Mg2PbS3, (11-20) film, about 8 Å thick (on the ordered crystal's own axes), with Zn for the outermost Pb; optB86b-vdW; VBM depth below vacuum: 5.9 eV
Mg2HgZn2Se5 (I-4m2), (100) surface, 4.1 Å film; SOGGA; calculated band gap: 1.8 eV